Calculated properties

r²SCAN run on interstitial O atom in the vicinity of the a-Al₂O₃/a-SiO₂ interface, 4.7 Å deep in the a-Al₂O₃ layer measured from interface 1, with bonds to 2 Al and 1 O when charged +1, and to 3 Al when charged -2 (remark: one site in one model; a metastable level in HSE06; the glass itself may hold the carrier; includes a wider rearrangement of the stack; the defect moves or rebonds away from this site; not converged with the cell's size; its depth differs with its charge; the same calculation in HSE06 missed its lab check) finished: transition level above valence band of amorphous Al2O3 (-1/-2) = 0.71 eV